Simulation summary

Formula, Space group, Case, Theory, Remark, Result, lab value
ordered Hf0.5Zr0.5O2, P21/m, "(0 1 0)-oriented surface, 5.4 Å film", DFT-LDA, -, theoretical E_g (direct) 3.341 eV, -
zinc-blende ScN, F-43m, "(110) surface, 10.3 Å film", HSE06 hybrid DFT, -, theoretical E_g (direct) 2.742 eV, "bulk ScN (rock-salt, Fm-3m): smallest direct gap = 2.1 eV"
BiSnCuAu, P3m1, "(11-20)-oriented surface, 6.5 Å film", DFT-LDA, doubtful: it includes the strain energy of another functional's geometry, E_surf 1.0 J/m^2, -
C54 titanium disilicide, -, -, DFT-LDA, -, density of states N(E) averaged over approximately E_F ± 0.4 eV 0.356 states/eV per atom, -
ordered Mg0.5Zn0.5Se, P3m1, "(11-20)-oriented surface, 8.2 Å film", HSE06@PBE, -, conduction band minimum below the vacuum level 3.3 eV, -
B27 titanium monosilicide, -, "(0 0 1)-oriented surface, 5.0 Å film", GGA-PBE, doubtful: it includes the strain energy of another functional's geometry, E_surf 2.4 J/m^2, -
CaCl2 (calcium dichloride), R-3m, "ultrathin sheet, 2 layers", rev-vdW-DF2, -, conduction band minimum below the vacuum level 2.7 eV, -
CdZnTe2, P3m1, "(11-20) surface, 6.8 Å film", HSE06@PBE, -, ionisation energy 5.9 eV, -